Simulation summary

bulk InSb (F-43m) in which 6.25% of the antimony sites are occupied by tellurium (impurity density 9.0×10²⁰ cm⁻³) (ordered doping with neutral centers, lattice parameters constrained to undoped r2SCAN+rVV10 values, excluding spin-orbit coupling) was studied in TASK on r2SCAN geometries (remark: the same calculation in HSE06 missed its lab check), where its band-filling shift of the absorption edge for as many electrons in the rigid bands of the dopant-free host equals 1.219 eV, its electron effective mass from the plasma frequency (undoped host, rigid bands, same n) equals 0.215 m_e and its unscreened free-carrier plasma energy from rigid filling of the undoped host's conduction bands to the same electron concentration equals 2.40 eV.
Within RPBE on r2SCAN geometries, Fe migration by the vacancy mechanism in ZrN [Fm-3m] (on N's site, paired with a vacancy of N) (remark: not checked against measurements; activation energies built on it missed their lab check) is found to have a migration barrier in all three dimensions of 2.49 eV and a highest transition-state energy among the impurity hops, referenced to the ground-state impurity–vacancy complex of 1.95 eV.